First-principles data

crystal; space group; theory; heat of formation [eV atom⁻¹]
Cr2TiS4; #12; r²SCAN; -1.22